DFT-r2SCAN run on GeSiO4 (P3121) finished: nearest neighbours (Si–O) = 1.62 Å, nearest neighbours (Ge–O) = 1.73 Å
DFT-r2SCAN run on Ti4TaC4 (No. 87) finished: nearest neighbours (Ti–C) = 2.06 Å, nearest neighbours (Ta–C) = 2.17 Å